Simulation summary

At the r²SCAN+rVV10 level, orthorhombic Sr2PtGe (Amm2) (species: Ag Cu Ir Ni Pd Rh Zn) shows an energy given off on taking up solid Ag of 0.21 eV per Ag atom, a mass that the first step takes up as Ag of 8.1 %, an energy given off on taking up solid Cu of 0.00 eV per Cu atom, a mass that the first step takes up as Cu of 3.6 %, an energy given off on taking up solid Ir of 0.42 eV per Ir atom and a mass that the first step takes up as Ir of 34.7 %.